Simulation summary

compound; system; theory; remark; result
gaseous SiMeF; name: fluoro(methyl)silicon; CCSD(T)//ωB97X-D3(BJ); not checked against measurements; "IE_v 9.18 eV; adiabatic ionization energy 8.86 eV; EA_v 0.24 eV; vertical detachment energy (VDE) of the anion 0.48 eV"
decomposition of surface-bound CH3CH2CH2C to surface-bound CH3CH2CHC and hydrogen adatom on Ir(211); -; rev-vdW-DF2; this method missed its lab check; activation energy from the adsorbed reactant 0.45 eV